First-principles data

r2SCAN meta-GGA gives CoNi2Sn2S2 [C2/m, no. 12] an elastic shear modulus of 50 GPa and a modulus of elasticity in tension of 125 GPa.
r2SCAN+rVV10 predicts that the (001) surface of Na2TeO3 [P21/c] has a surface energy of 0.44 J/m².
r2SCAN meta-GGA gives HfTi3O8 [P21, no. 4] a volume of 11.3 A^3/atom.
DFT (PBEsol) predicts that Hf4Ti2C2N3 [C2/m, no. 12] has an E_f of -1.44 eV per atom.
r2SCAN meta-GGA gives a dilute O solute in Y2HfN3 [C2/m, no. 12] a ΔH_sol(O on N site) of -5.87 eV, an enthalpy of solution of O substituting for N at the solubility limit of 0.72 eV and an O_N defect relaxation volume ΔV_rel of -0.7 Å³.
r2SCAN meta-GGA predicts that PtRhO4(101) surface [P2/m, no. 10] has a workfunction of 6.82 eV.
r2SCAN meta-GGA predicts that Ba15EuSc16O40(100) surface [Pm, no. 6] has a surface energy of 0.95 J/m².
r2SCAN meta-GGA gives Ba23HgSb8(BO3)8(11-22) surface [P3m1, no. 156] (remark: may be polar) a surface energy of 0.65 J/m².
HSE06 hybrid DFT gives Hf3O5(TeO3) [P-3, no. 147] a computed Eg of 5.80 eV.
py-sc-fermi, on r2SCAN's energies with HSE06's band edges gives Ca3CdO4 [C2/m] (put: acceptor, on: cation, density: 19, kelvin: 700, level: hse06-edges) a log₁₀(p/cm⁻³) at 700 K of 15.6 and an electron chemical potential at 700 K measured from the top of the valence band of 0.75 eV.
r2SCAN+rVV10 predicts that CuNbSe2 [Pnma, no. 62] (no spin) has a computed Eg of 0.00 eV.
RPBE gives Ni3Cu2(001) surface [I4/mmm, no. 139] a DFT (RPBE) adsorption energy for H* of 0.01 eV, an OH adsorption energy (RPBE) of 0.24 eV and a RPBE adsorption energy of H relative to that of OH of -0.24 eV.